DFT results

- substitutional Mg on Cu sites at the θ-CuAl2 (112)[1-10] symmetric tilt boundary, solute coverage 1.21 atoms/nm²: r2SCAN (remark: may include another fault beside the boundary; a lower structure may exist) minimum Mg–Cu separation 2.50 angstrom, minimum Mg–Al separation 2.63 angstrom, increase in normal expansion over the pure, solute-free grain boundary 0.09 angstrom